* Cd2Pb2Sb3P in C2, #5: GGA-PBEsol ⟨d⟩ from the Pb site to its 4 NNs 2.845 angstrom
* Pb5ZnS2Te4 in Cm, #8: r2SCAN meta-GGA ⟨d⟩ from the Pb site to its 4 NNs 3.087 angstrom
* PbZrSi2O7 in C2, #5: HSE06 hybrid DFT ⟨d⟩ from the Pb site to its 4 NNs 2.435 angstrom
* Pb4Si7C in Pm, #6: r2SCAN meta-GGA ⟨d⟩ from the Pb site to its 4 NNs 2.937 angstrom